Within DFT (r2SCAN), Sn4TeSe3 in Pm-3m is found to have a V/N of 28 Å3/atom.
NaCa$_2$NSe in P4/mmm, tetragonal was studied in PET-OMAD-S (machine-learned potential), where its V/N equals 20 Å3/atom.
Ba$_3$SrIn$_4$P$_4$ in I4mm, tetragonal was studied in hybrid DFT (HSE06), where its V/N equals 32 Å3/atom.
Within DFT (PBEsol), Sr2Ag2ZrSe2S3 in C2/m is found to have a V/N of 23 Å3/atom.
MgHg$_2$S$_3$ in Cmc2$_1$, orthorhombic was studied in DFT (r2SCAN), where its V/N equals 25 Å3/atom.
ScZr$_3$S in Pm-3m, cubic was studied in DFT (r2SCAN), where its V/N equals 23 Å3/atom.
Within DFT (r2SCAN), Sc$_4$SbTe$_3$S in Cm, monoclinic is found to have a V/N of 26 Å3/atom.
Within PET-MAD-S 1.6 (machine-learned potential), Ag3Hg2In3Te8 in P-4 is found to have a V/N of 34 Å3/atom.
Within DFT (r2SCAN), Ti$_4$MoRh$_3$ in P4/mmm, tetragonal is found to have a V/N of 15 Å3/atom.
Within DFT (r2SCAN), Sc2CuNi5Ge in Cm is found to have a V/N of 13 Å3/atom.
Mg$_3$YZn$_3$ in P6$_3$/m, hexagonal was studied in r²SCAN+D3(BJ)-ATM, where its V/N equals 20 Å3/atom.
Within DFT (r2SCAN), BaBF$_5$ in Amm2, orthorhombic is found to have a V/N of 14 Å3/atom.
Cs$_2$RhF$_6$ in P-3m1, trigonal was studied in DFT (r2SCAN), where its V/N equals 18 Å3/atom.
Within DFT (r2SCAN), CdSc$_2$In in C2/m, monoclinic is found to have a V/N of 22 Å3/atom.
Within MACE-MPA-0 (machine-learned potential), Ta$_3$NbV$_2$N$_3$ in P1, triclinic is found to have a V/N of 13 Å3/atom.
MgCuP in P4/nmm was studied in hybrid DFT (HSE06), where its V/N equals 15 Å3/atom.
Hf$_2$TaRh$_3$Zn$_6$ in Cmm2, orthorhombic was studied in PET-MAD-S 1.6 (machine-learned potential), where its V/N equals 15 Å3/atom.
GaScInN$_3$ in Cc, monoclinic was studied in hybrid DFT (HSE06), where its V/N equals 14 Å3/atom.
Ag$_2$SiSe$_3$ in Cm, monoclinic was studied in PET-MAD-S 1.6 (machine-learned potential), where its V/N equals 25 Å3/atom.
Within hybrid DFT (HSE06), ordered AlP$_{0.8}$As$_{0.2}$ in Cm, monoclinic is found to have a V/N of 21 Å3/atom.
Within SOGGA, UPtGa in P-62m, hexagonal is found to have a V/N of 18 Å3/atom.
Within PET-OMat-S (machine-learned potential), TiTa$_3$Nb$_2$Ge$_3$ in R3, rhombohedral is found to have a V/N of 18 Å3/atom.
Within DFT (r2SCAN), Y4HfCN4 in I4/m is found to have a V/N of 14 Å3/atom.
CsBiSTe in R3m was studied in DFT (r2SCAN), where its V/N equals 36 Å3/atom.